Calculated properties

crystal  case  theory  remark  result
step H₂O* + Cl* → HCl* + OH* on Ir(111) with a preadsorbed Cl coverage of 7.8 nm⁻²  surface cell area 1.03 nm²  harmonic transition-state theory on optB88-vdW//rev-vdW-DF2  the same calculation in rev-vdW-DF2 missed its lab check on clean surfaces' barriers; the layer rearranges into a higher form than its reference, and a lower one may exist; the barrier may be too high, as the path starts above the reactants' lowest state; the search may have missed a lower arrangement of the layer  log10 of the site-normalized forward rate constant in s⁻¹ at unit coverages, 200 °C 1.5; log10 of the site-normalized forward rate constant in s⁻¹ at unit coverages, 300 °C 3.6; log10 of the site-normalized forward rate constant in s⁻¹ at unit coverages, 400 °C 5.1; log10 of the site-normalized backward rate constant in s⁻¹ at unit coverages, 300 °C 11.0
the reaction CH3CH(CH3)OH* → CH3CH(CH2)OH* + H* on Ru(0001) precovered with 9.8 CO per nm²  1.02 nm² cell  harmonic transition-state theory on optB88-vdW//rev-vdW-DF2  the same calculation in rev-vdW-DF2 missed its lab check on clean surfaces' barriers; may be too fast, as any rise to the separated fragments isn't counted  log10 of the forward rate coefficient in s⁻¹ at 200 °C 1.4; log10 of the forward rate coefficient in s⁻¹ at 300 °C 3.3; log10 of the forward rate coefficient in s⁻¹ at 400 °C 4.6